{"compound": "ZrHf2C2OF", "space_group": "R3m", "method": "r²SCAN", "formation energy [eV per atom]": -2.05}
{"compound": "BiSc3Ge6Te12", "space_group": "P-1", "method": "r²SCAN", "shear modulus [GPa]": 24, "Young's modulus (Y) [GPa]": 57}
{"compound": "Sr3VO5", "space_group": "P4212", "method": "r²SCAN", "remark": "the magnetic order is undecided", "maximum local magnetic moment [μB]": 0.67, "spontaneous magnetization [T]": 0.08, "magnetic energy difference ΔE = E_other − E_FM (lowest-energy other order) [meV per magnetic atom]": 0.0}
{"compound": "HfNi5", "space_group": "P6/mmm", "method": "r²SCAN", "net spin moment [Bohr magnetons per atom]": 0.26}
{"compound": "YPd6Sn", "space_group": "Fm-3m", "system": "(111) surface", "method": "PBEsol", "surface energy [J m⁻²]": 1.45}
{"compound": "PbAl2Se2S2", "space_group": "Cccm", "method": "HSEsol", "average volume per atom [Å³ per atom]": 24.0}
{"compound": "Ga2PtIrMg3Li", "space_group": "P-4m2", "method": "r2SCAN+rVV10", "formation energy [eV per atom]": -0.51}
{"compound": "TaRhO4", "space_group": "Cmm2", "method": "DD-r2SCANH with spin-orbit coupling", "calculated VBM–CBM gap [eV]": 1.72}
{"compound": "(001)-oriented ReAgTe4 surface", "space_group": "P21/c", "method": "r2SCAN+rVV10", "surface energy [J m⁻²]": 0.74}
{"compound": "Pd15Se2", "space_group": "P4mm", "method": "r²SCAN", "remark": "the magnetic order is undecided", "maximum local magnetic moment [μB]": 0.45, "spontaneous magnetization [T]": 0.15, "magnitude of the spin polarization at the Fermi level [%]": 41, "magnetic energy difference ΔE = E_other − E_FM (lowest-energy other order) [meV per magnetic atom]": 0.0}
{"compound": "(110)-oriented InMnPd2 surface", "space_group": "Fm-3m", "method": "RPBE", "remark": "on (110), nearest to Mn and Pd", "dissociative adsorption barrier of gas-phase CO2 (RPBE) [eV]": 1.37, "RPBE transition-state energy for CO2 dissociation [eV]": 1.37}
{"compound": "La17ZrZn18Si18", "space_group": "P-62m", "method": "a learned potential, on a structure that the potential relaxed and DFT didn't", "mean atomic volume of the structure optimised with a machine-learned potential and not with DFT [Å³ per atom]": 21.83, "E_f (MLIP energy and geometry, not DFT-relaxed) [eV per atom]": -0.648, "MLIP energy above competing phases (MLIP-relaxed structure, no DFT relaxation) [meV/atom]": 30}
{"compound": "MgHgSn2As4", "space_group": "I-4", "method": "r2SCAN+rVV10", "K_0 [GPa]": 56}
{"compound": "Y2CaO4", "space_group": "Fd-3m", "method": "r2SCANh", "calculated min. direct gap [eV]": 5.77, "theoretical density [g/cc]": 4.25, "formation energy with respect to competing phases [meV/atom]": 58}
{"compound": "Rh4CoFe3", "space_group": "Im-3m", "method": "r²SCAN", "average volume per atom [Å³ per atom]": 13.3}
{"compound": "Hf3TeO8", "space_group": "P21/c", "method": "r²SCAN", "K_0 [GPa]": 88}
{"compound": "(010)-oriented SnAu2SrSe4 surface", "space_group": "C2221", "method": "r²SCAN", "surface energy [J m⁻²]": 0.30}
{"compound": "BaSrSiO4", "space_group": "Pnma", "method": "r2SCAN+U, at the ground state's structure", "estimated depth of the Ce³⁺ 5d level below the conduction band edge [eV]": 1.34}
{"compound": "(10-14)-oriented HfMgN2 surface", "space_group": "R-3m", "method": "PBEsol", "E_vac − E_VBM [eV]": 4.14}
{"compound": "Nb4Li2O11", "space_group": "C2/c", "method": "HSE06", "average volume per atom [Å³ per atom]": 11.9}
{"compound": "Dion–Jacobson Nb3Ba2CsO10", "method": "a learned potential, harmonic, on a structure that the potential relaxed and DFT didn't", "frequency of the softest zone-centre optic mode with a machine-learning interatomic potential (negative when imaginary) [cm⁻¹]": 22, "ω_max(Γ) (MLIP, no LO-TO splitting) [cm⁻¹]": 957, "lowest phonon frequency at cell-doubling wavevectors from a machine-learning potential (negative if imaginary) [cm⁻¹]": -55, "largest imaginary phonon frequency from a machine-learning potential (given as negative, 0 if none) [cm⁻¹]": -55, "MLIP maximum phonon frequency [cm⁻¹]": 957}
{"compound": "Ta4Ti9NaNS25", "space_group": "P1", "method": "r²SCAN", "average volume per atom [Å³ per atom]": 22.1}
{"compound": "(201)-oriented InCo2Sc2 surface", "space_group": "P4/mbm", "method": "RPBE", "energy of nitrogen adsorption with the revised Perdew–Burke–Ernzerhof (RPBE) functional [eV]": -1.12}
{"compound": "(10-11)-oriented Ir9La4Si2 surface", "space_group": "P-3m1", "method": "r2SCAN+rVV10", "surface energy [J m⁻²]": 2.08}